First-principles data

When monoclinic Ca3 Mn8 Na1 O16 in Pm, no. 6 is calculated with r²SCAN+U (remark: the magnetic order is undecided), the net moment is 1.11 μB/atom.